{"compound": "Si (elemental silicon)", "system": "nearest-neighbor F_i–C_Si pair, charge 0, spin 1/2, about Cs symmetry, nucleus: Si with 4 Si at 2.33 to 2.36 Å, 3.47 Å from the atom with the most spin, mean of 2 alike", "method": "r²SCAN on HSE06 geometries", "remark": "this charge is never the stable one; probably depends on the cell's size", "Voronoi spin population of the atom [electrons]": 0.012}
{"compound": "4H-carborundum", "system": "point defect Cr_Si, 4H polytype, charge 0, spin 1, on the quasi-cubic site of Si, about C3v symmetry, nucleus: C with 4 Si at 1.88 to 1.89 Å, 3.64 Å from the atom with the most spin, mean of 6 alike", "method": "r²SCAN on HSE06 geometries", "Voronoi spin population of the atom [electrons]": 0.000}
{"compound": "m-hafnium(IV) oxide", "system": "nearest-neighbor Si_Hf–N_O pair, charge 0, spin 1/2, on the O site with 4 Hf at a mean 2.20 Å, about C1 symmetry, nucleus: Si with 3 O at 1.65 to 1.71 Å and 1 N at 1.77 Å, part of the defect, 1.77 Å from the atom with the most spin", "method": "r²SCAN on HSE06 geometries", "remark": "this charge is never the stable one", "Voronoi spin population of the atom [electrons]": -0.006}
{"compound": "alpha-quartz silicon(IV) oxide", "space_group": "P3221", "system": "nearest-neighbor Vac_O–Ge_Si pair, charge +1, spin 1/2, about C1 symmetry, nucleus: Si with 4 O at 1.58 to 1.81 Å, part of the defect, 4.37 Å from the atom with the most spin", "method": "PBEsol on HSE06 geometries", "remark": "this charge is never the stable one", "Voronoi spin population of the atom [electrons]": 0.001}